Relaxed structures from a DFT study of Zr on Si's site near the interface of orthorhombic Hf0.5Zr0.5O2(100) on amorphous SiO2

They can include metastable forms and reference structures, such as a clean host or a free molecule. Learned potentials proposed many of the starting structures, and made any amorphous part.

A periodic cell (Hf50O348Si73Zr51), relaxed in HSE06:
522
Lattice="11.3553 11.343 0 -11.2586 11.343 0 0 0 25.8547" pbc="T T T"
O -1.614 7.977 0.028
O -1.562 19.328 0.043
O -0.102 10.247 0.061
O -0.041 21.584 0.067
O 2.881 5.986 0.167
O -6.34 7.643 0.243
O 4.957 7.637 0.242
O -4.49 12.407 0.158
O 6.795 12.399 0.183
O 2.938 17.344 0.157
O 0.347 6.773 0.327
O -4.029 8.844 0.265
O 7.269 8.836 0.255
O -1.93 13.242 0.304
O 9.364 13.22 0.28
O 0.408 18.13 0.327
O -8.84 10.923 0.392
O 2.454 10.913 0.381
O -6.349 15.476 0.41
O 4.951 15.473 0.415
Zr -2.193 4.118 0.961
Hf 1.092 4.963 0.957
Zr -8.84 13.172 0.963
Zr 2.462 13.171 0.967
Zr -2.131 15.473 0.969
Hf 1.155 16.324 0.97
Hf -7.732 9.296 1.07
Hf 3.563 9.288 1.067
Zr -0.008 8.586 1.211
Zr 0.044 19.931 1.227
Zr 4.652 5.833 1.307
Zr -4.463 10.695 1.276
Zr 6.838 10.679 1.287
Zr 4.701 17.179 1.304
Hf -3.075 7.392 1.414
Hf -0.791 11.94 1.449
Hf 10.513 11.942 1.443
Hf -5.332 14.125 1.365
Hf 5.965 14.12 1.373
Hf -3.029 18.741 1.416
O -0.397 3.705 1.849
O -2.51 10.744 1.755
O 8.795 10.743 1.756
O -7.006 12.958 1.781
O 4.293 12.955 1.791
O -4.713 6.199 1.879
O 1.863 8.451 1.897
O -0.337 15.065 1.859
O -4.668 17.549 1.884
O 1.921 19.808 1.898
O 2.021 3.409 2.442
O -5.976 10.091 2.404
O 5.321 10.089 2.411
O -3.563 14.673 2.439
O 7.738 14.667 2.439
O 0.935 1.092 2.463
O 0.984 12.431 2.467
O 2.07 14.745 2.454
O -2.415 5.608 2.595
O -1.394 7.925 2.571
O -2.369 16.958 2.598
O -1.353 19.276 2.58
O 3.217 5.588 2.674
O -7.143 7.917 2.668
O 4.157 7.921 2.673
O -0.273 10.226 2.701
O -4.772 12.369 2.738
O 3.247 16.929 2.654
O -0.226 21.577 2.705
O 6.527 12.364 2.755
O 0.714 6.145 2.945
O 0.757 17.51 2.939
O -3.811 8.686 2.969
O 7.487 8.702 2.963
O 3.019 10.745 3.035
O -8.282 10.752 3.039
O -5.959 15.386 3.004
O 5.343 15.391 3.006
O -1.512 1.627 3.108
O -1.457 12.976 3.109
Zr 0.261 2.85 3.622
Zr 2.426 7.324 3.626
Zr 4.645 11.85 3.622
Zr -6.654 11.858 3.616
Zr 0.311 14.192 3.626
Zr 2.478 18.675 3.624
Zr -4.245 5.117 3.66
Zr -2.034 9.69 3.734
Zr 9.271 9.7 3.736
Zr -4.197 16.463 3.662
Hf 3.437 4.08 4.027
Hf -0.994 6.296 4.026
Hf -5.647 8.595 3.968
Hf 5.653 8.594 3.974
Hf -10.041 10.888 3.99
Hf 1.263 10.879 3.992
Hf -3.301 13.16 4.023
Hf 8.002 13.156 4.029
Hf 3.482 15.423 4.021
Hf -0.949 17.65 4.027
O -0.956 4.244 4.527
O -5.467 6.538 4.478
O 5.843 6.54 4.487
O 1.272 8.795 4.517
O -3.189 11.109 4.529
O 8.113 11.109 4.54
O -7.739 13.339 4.464
O 3.569 13.336 4.472
O -0.901 15.596 4.527
O 1.318 20.147 4.512
O 0.521 1.289 5.031
O -6.228 10.349 5.023
O 5.075 10.346 5.035
O 0.572 12.625 5.033
O 2.767 5.821 5.138
O -1.72 8.092 5.062
O -3.947 14.907 5.062
O 7.355 14.905 5.064
O 2.815 17.163 5.119
O -1.677 19.444 5.064
O 1.691 3.557 5.231
O -2.825 5.826 5.223
O 1.741 14.896 5.236
O -2.776 17.174 5.225
O -7.346 8.085 5.27
O 3.966 8.08 5.282
O -0.575 10.374 5.277
O -5.051 12.642 5.332
O 6.255 12.638 5.35
O -0.53 21.726 5.283
O 0.199 6.532 5.724
O -4.321 8.829 5.664
O 6.981 8.832 5.67
O -8.82 11.101 5.72
O 2.489 11.091 5.72
O -2.069 13.376 5.749
O -6.559 15.615 5.716
O 4.745 15.611 5.714
O 0.251 17.888 5.715
O 9.233 13.376 5.759
Zr -2.193 4.086 6.303
Zr 4.581 6.347 6.295
Zr 0.092 8.627 6.279
Zr -4.44 10.895 6.285
Zr 6.858 10.89 6.296
Zr 2.368 13.143 6.287
Zr -8.94 13.153 6.288
Zr -2.138 15.431 6.299
Zr 4.63 17.691 6.285
Zr 0.138 19.982 6.275
Hf -3.171 7.431 6.592
Hf -7.648 9.691 6.612
Hf 3.654 9.678 6.628
Hf -0.882 11.977 6.608
Hf 10.422 11.984 6.617
Hf -3.128 18.78 6.596
Hf 1.378 5.138 6.669
Hf -5.39 14.225 6.664
Hf 5.91 14.225 6.668
Hf 1.423 16.488 6.658
O -4.876 6.256 7.111
O -4.828 17.604 7.125
O 1.978 19.928 7.143
O -0.354 3.997 7.171
O 1.931 8.562 7.154
O -2.617 10.844 7.175
O 8.685 10.849 7.184
O -7.113 13.097 7.181
O 4.189 13.095 7.195
O -0.299 15.343 7.166
O 0.832 1.15 7.594
O -1.398 7.958 7.646
O -5.895 10.247 7.635
O 0.887 12.481 7.596
O -1.357 19.322 7.641
O 3.158 5.669 7.723
O 5.412 10.239 7.66
O -3.621 14.791 7.714
O 7.678 14.787 7.721
O 3.2 17.018 7.692
O -2.529 5.7 7.838
O -0.261 10.222 7.828
O -2.473 17.048 7.832
O -0.203 21.579 7.838
O 2.003 3.406 7.926
O -7.033 7.996 7.868
O 4.272 7.987 7.891
O 2.044 14.751 7.937
O -4.726 12.515 7.966
O 6.573 12.51 7.991
O -3.772 8.582 8.314
O 7.529 8.58 8.331
O 0.819 17.654 8.33
O -1.528 1.764 8.432
O 0.775 6.268 8.36
O -8.227 10.839 8.381
O 3.075 10.83 8.375
O -1.469 13.117 8.399
O -6.001 15.313 8.422
O 5.295 15.32 8.415
Zr 0.187 2.905 8.946
Zr -4.364 5.233 8.905
Zr 2.517 7.425 8.913
Zr -2.068 9.74 8.882
Zr 9.236 9.757 8.883
Zr 0.24 14.233 8.942
Zr -4.308 16.579 8.909
Zr 2.557 18.802 8.882
Zr -6.506 12.004 8.963
Zr 4.797 11.985 8.967
Hf -1.087 6.414 9.189
Hf 1.227 10.827 9.15
Hf -10.071 10.859 9.157
Hf -1.037 17.781 9.167
Hf -5.589 8.717 9.269
Hf 5.71 8.697 9.307
Hf -3.305 13.279 9.332
Hf 3.478 15.396 9.348
Hf 3.437 4.054 9.363
Hf 7.983 13.287 9.358
O -5.606 6.619 9.678
O 5.702 6.597 9.718
O 1.237 8.775 9.669
O 1.312 20.168 9.69
O -1.028 4.354 9.812
O -0.903 15.723 9.794
O -2.98 11.292 9.952
O 8.316 11.292 9.989
O -7.729 13.335 9.977
O 3.59 13.323 9.984
O 0.684 1.249 10.099
O 0.689 12.564 10.108
O -1.683 8.163 10.233
O -6.096 10.478 10.202
O -1.64 19.525 10.225
O 2.743 5.839 10.331
O 5.155 10.465 10.252
O 2.786 17.191 10.252
O -2.905 6 10.394
O -0.571 10.373 10.361
O -3.915 15.069 10.395
O 7.328 15.066 10.405
O -2.824 17.338 10.379
O -0.521 21.752 10.362
O -7.407 8.217 10.548
O 1.587 3.582 10.587
O 3.926 8.181 10.582
O -5.041 12.795 10.602
O 6.24 12.799 10.636
O 1.673 14.901 10.627
O -4.266 8.981 10.919
O 7.024 8.976 10.941
O 0.007 6.545 11.025
O 0.063 17.917 11.002
O 2.286 10.859 11.121
O -2.06 13.573 11.104
O -6.595 15.623 11.068
O 4.705 15.666 11.055
O -2.18 2.232 11.155
O -8.934 10.959 11.228
Zr 4.513 17.767 11.437
Zr 0.159 20.031 11.448
Zr -2.299 4.31 11.488
Zr 4.466 6.367 11.513
Zr 0.142 8.655 11.455
Zr 2.231 12.921 11.51
Zr -9.081 13 11.528
Zr -2.16 15.654 11.474
Zr -4.547 10.988 11.647
Hf -1.246 11.772 11.646
Zr 6.726 10.975 11.689
Hf 9.991 11.763 11.66
Hf -3.065 7.595 11.828
Hf -3.015 18.921 11.821
Hf 1.236 5.275 11.924
Hf 1.297 16.64 11.85
O -4.928 6.446 12.149
Hf -5.205 14.429 12.095
Hf 5.938 14.4 12.119
O -4.837 17.696 12.161
O 1.851 8.203 12.274
Hf -7.969 9.48 12.331
Hf 3.358 9.509 12.273
O 1.834 19.594 12.304
O -0.518 4.043 12.521
O -0.36 15.36 12.498
O 0.21 1.496 12.566
O -2.823 11.111 12.553
O 8.433 11.123 12.609
O 0.335 12.853 12.611
O 3.066 17.209 12.836
O -1.419 8.22 12.886
O -0.325 10.354 12.928
O 3.535 12.412 12.949
O -1.377 19.569 12.876
O -0.309 21.703 12.937
O 3.044 5.677 13.015
O -2.555 5.853 12.987
O -6.252 10.561 12.993
O -2.402 17.209 12.954
O 1.767 3.324 13.149
O 5.139 10.415 13.077
O -5.038 12.645 13.144
O 6.129 12.624 13.149
O -7.625 12.832 13.062
O 4.652 7.689 13.216
O -6.69 7.818 13.173
O -3.565 15.146 13.17
O 7.47 15.206 13.221
O 1.951 14.658 13.279
Si 0.202 2.881 13.369
Si 0.343 14.241 13.414
O 7.297 8.301 13.511
O -4.031 8.37 13.506
Si 6.158 7.21 13.582
Si -5.201 7.313 13.558
O 4.589 14.807 13.593
O -6.171 15.097 13.66
O 0.768 5.971 13.78
Si 4.822 11.873 13.781
Si -6.398 11.996 13.765
O 0.856 17.223 13.768
Si -0.986 9.33 14.012
Si -0.946 20.663 14.018
Si -3.523 5.208 14.138
O 2.668 9.967 14.103
Si -3.321 16.503 14.109
O -8.627 9.912 14.18
Si 2.324 17.512 14.323
Si 2.21 6.207 14.434
Si 3.217 14.895 14.395
Zr 3.37 3.568 14.478
O -4.835 6.098 14.604
O -4.638 17.361 14.62
O -0.307 2.683 14.839
O 0.293 8.796 14.822
O 0.327 20.107 14.824
O -0.231 14.064 14.863
Si 1.864 9.051 15.142
O -2.116 9.637 15.129
O 9.174 9.63 15.125
O 2.548 7.591 15.154
O 2.945 16.279 15.175
O 2.562 18.837 15.191
Si 1.894 20.323 15.185
O -6.439 12.019 15.404
O 4.775 12.027 15.406
O -2.433 16.321 15.439
O -2.66 5.022 15.484
O 2.684 5.08 15.478
O 2.902 13.74 15.49
O -8.557 13.429 15.647
O 0.292 0.299 15.98
O 0.331 11.686 15.998
Si -0.272 1.79 16.182
Si -0.281 13.156 16.195
O -1.815 7.382 16.447
Si 4.134 13.188 16.373
O -1.775 18.729 16.448
Si -7.268 12.983 16.454
O -1.846 12.974 16.549
O -6.443 14.455 16.524
O 5.104 14.493 16.546
Si -2.102 8.972 16.624
O 9.53 12.96 16.593
Si -2.089 20.314 16.619
Si -1.935 5.796 16.721
O 1.794 9.662 16.658
Si -1.861 17.145 16.718
O 1.793 20.933 16.705
O -0.546 5.034 17.038
Si 0.53 10.54 17.148
O -3.928 14.383 17.21
O -0.47 16.441 17.155
Si 0.54 21.859 17.153
O 0.506 2.663 17.296
O 0.48 14.004 17.338
O -3.526 9.175 17.427
O 7.739 9.162 17.41
O -0.855 9.698 17.387
O 7.522 14.399 17.375
O -0.857 21.042 17.398
Si -5.368 14.925 17.673
Si -2.688 13.546 17.797
Si 6.064 14.924 17.771
O 3.704 12.748 17.878
Si 8.745 13.51 17.884
O -7.518 12.527 17.983
O -2.764 16.909 18.014
Si -0.255 3.837 18.104
O -2.71 5.592 18.107
O -5.29 16.5 18.056
Si -0.275 15.177 18.159
O 6.115 16.504 18.151
O 0.866 11.335 18.518
O -10.535 11.361 18.511
O -1.679 14.497 18.647
O -1.586 3.114 18.715
O -3.259 12.319 18.667
O 8.195 12.252 18.717
Si -4.241 8.936 18.895
Si 7.028 8.915 18.878
Si -4.045 17.139 18.925
Si -4.004 5.825 19.004
O -5.781 14.128 19.008
O 5.571 14.101 19.067
O 7.204 7.362 19.236
O -5.851 9.082 19.208
O 5.424 9.096 19.195
O 0.626 4.368 19.319
O -4.02 7.398 19.285
Si 4.272 13.19 19.349
Si -6.99 13.145 19.405
O 0.593 15.612 19.423
O 1.266 6.923 19.705
O 1.289 18.186 19.694
O 7.786 9.917 19.895
O -3.521 9.981 19.895
Si 0.282 10.964 19.978
O -1.267 11.304 20.03
Si -2.845 11.442 19.957
Si 8.5 11.357 20.019
O 0.643 20.68 19.987
Si 0.355 22.251 19.992
O 0.502 9.386 20.099
O 4.733 11.879 20.144
O 10.063 11.161 20.225
O -6.409 11.927 20.257
O -3.901 16.372 20.334
O -3.879 5.077 20.422
Si 1.137 5.45 20.365
O -8.219 8.647 20.411
O 3.046 8.763 20.425
O -8.003 13.948 20.398
O 3.317 13.992 20.399
Si 1.154 16.737 20.405
Si 1.589 19.532 20.547
Si 1.515 8.258 20.588
Si -6.622 8.773 20.626
Si 4.653 8.819 20.618
O 2.599 5.063 20.891
O 2.63 16.4 20.928
O -10.225 11.693 21.154
O 0.979 11.781 21.166
O -6.237 15.663 21.222
O 5.093 15.705 21.236
O -3.288 12.233 21.268
O 7.981 12.169 21.289
Si 3.51 3.868 21.424
O -6.082 7.436 21.364
O 5.15 7.465 21.357
Si 3.585 15.231 21.443
O 0.177 5.537 21.67
O -6.292 9.907 21.739
O 5.034 9.95 21.717
Si 4.704 11.518 21.726
Si -4.725 15.939 21.653
Si 6.607 15.95 21.695
O 0.204 16.862 21.711
Si -6.531 11.489 21.81
O 1.048 7.955 22.112
O 1.075 19.294 22.07
O -4.081 14.585 22.231
O 7.256 14.58 22.227
O -7.972 11.79 22.408
O 3.272 11.776 22.364
Si 7.257 12.991 22.436
Si -4.005 12.998 22.458
Si -9.555 11.953 22.584
Si 1.702 11.992 22.578
O 5.757 12.411 22.563
O -5.453 12.316 22.682
O -4.805 5.746 22.847
Si 0.449 6.628 22.842
O -4.769 17.11 22.774
Si 0.491 17.987 22.846
Si -5.821 7.009 22.907
Si 5.457 7.015 22.885
O 3.296 3.649 23.019
O 3.382 14.993 23.037
O 1.356 2.08 23.168
O 1.403 13.463 23.182
O 4.1 6.656 23.669
O -0.905 6.764 23.703
O -10.046 10.877 23.701
O 1.22 10.908 23.692
O 4.155 18.025 23.663
O -0.856 18.135 23.714
O -5.109 8.2 23.766
O 6.173 8.196 23.756
O 8.111 12.748 23.793
O -3.104 12.798 23.79
O 1.62 6.221 23.861
O 1.674 17.599 23.855
Si 2.46 2.824 24.138
Si 2.525 14.179 24.15
Si 2.837 6.929 24.678
Si 2.895 18.295 24.675
O -7.972 13.075 24.975
O 3.332 13.067 24.979
O 2.682 8.456 25.177
O 2.745 19.82 25.179
Si -1.112 6.438 25.291
Si -5.407 8.668 25.266
Si 5.887 8.662 25.26
Si -10.149 11.077 25.285
Si 1.144 11.086 25.279
Si 7.978 13.241 25.298
Si -3.299 13.261 25.299
Si -1.056 17.793 25.3
O 1.842 3.564 25.496
O -0.625 4.794 25.544
O 1.91 14.916 25.512
O -6.077 10.094 25.642
O 5.219 10.086 25.646
O -0.564 16.152 25.552
O 7.493 14.74 25.665
O -3.8 14.754 25.666
O 0.596 1.199 25.796
O -2.659 5.892 25.84
O 0.641 12.549 25.803
O -2.604 17.243 25.843
